{"compound": "potassium tetraperoxoniobate", "space_group": "I4̄2m, #121", "method": "r2SCAN+rVV10", "magnetization M [μ_B/atom]": 0.00}
{"compound": "VNi₆Al", "space_group": "Fm3̄m, #225", "method": "r2SCAN+rVV10", "remark": "the magnetic order is undecided", "magnetization M [μ_B/atom]": 0.02}
{"compound": "Mn₄Co₈Ga₃Ge", "space_group": "R3̄m, #166", "method": "r²SCAN", "remark": "the magnetic order is undecided", "magnetization M [μ_B/atom]": 1.13}
{"compound": "Zr₂VAl₃", "space_group": "R3̄m, #166", "method": "r2SCAN-L", "magnetization M [μ_B/atom]": 0.00}
{"compound": "Ti₄₇ReIn₁₆", "space_group": "Cm, #8", "method": "r²SCAN", "remark": "the magnetic order is undecided", "magnetization M [μ_B/atom]": 0.04}
{"compound": "Nb5Pd4P4", "space_group": "I4/m", "method": "PBEsol", "magnetization M [μ_B/atom]": 0.00}
{"compound": "Hf₂ZrNi₄Si₄", "space_group": "Immm, #71", "method": "PBEsol", "magnetization M [μ_B/atom]": 0.00}
{"compound": "IrAsTe", "space_group": "P2₁3, #198", "method": "r²SCAN", "magnetization M [μ_B/atom]": 0.00}
{"compound": "Ru₆₃Rh", "space_group": "Fmm2, #42", "method": "r²SCAN", "magnetization M [μ_B/atom]": 0.00}
{"compound": "Ba₄Mo₃O₁₀", "space_group": "I4/mmm, #139", "method": "r2SCAN+U", "magnetization M [μ_B/atom]": 0.00}
{"compound": "La₃AgSnS₇", "space_group": "P6₃, #173", "method": "r2SCAN+rVV10", "magnetization M [μ_B/atom]": 0.00}
{"compound": "Ga₂₄Al₇SbN₃₂", "space_group": "P1, #1", "method": "r2SCANh", "magnetization M [μ_B/atom]": 0.00}
{"compound": "Ca2CuAg", "space_group": "Amm2", "method": "r²SCAN", "magnetization M [μ_B/atom]": 0.00}
{"compound": "Ca2Rh12Si7", "space_group": "P-6", "method": "r²SCAN", "magnetization M [μ_B/atom]": 0.00}
{"compound": "Ba₂Nb₂O₇", "space_group": "Cmcm, #63", "method": "HSE06", "magnetization M [μ_B/atom]": 0.00}
{"compound": "dysprosium niobate", "space_group": "C2/c, #15", "method": "r²SCAN", "remark": "4f moments left out", "magnetization M [μ_B/atom]": 0.00}
{"compound": "SrCa₃O₄", "space_group": "Pm3̄m, #221", "method": "r2SCAN+rVV10", "magnetization M [μ_B/atom]": 0.00}
{"compound": "Ca₅Ni₁₇Ge₈", "space_group": "Amm2, #38", "method": "r²SCAN", "magnetization M [μ_B/atom]": 0.00}
{"compound": "Co₂VGe", "space_group": "Fm3̄m, #225", "method": "r²SCAN", "magnetization M [μ_B/atom]": 0.75}
{"compound": "AgInTeS", "space_group": "I2₁2₁2₁, #24", "method": "HSE06", "magnetization M [μ_B/atom]": 0.00}
{"compound": "CaSb2Te4", "space_group": "R3m", "method": "r²SCAN", "magnetization M [μ_B/atom]": 0.00}
{"compound": "ScV₂O₆", "space_group": "Pc, #7", "method": "r2SCAN+U", "magnetization M [μ_B/atom]": 0.11}
{"compound": "Lu2MgSe4", "space_group": "Fd-3m", "method": "r2SCAN+rVV10", "magnetization M [μ_B/atom]": 0.00}
{"compound": "Pt₂ZnAl", "space_group": "Fm3̄m, #225", "method": "r²SCAN", "magnetization M [μ_B/atom]": 0.00}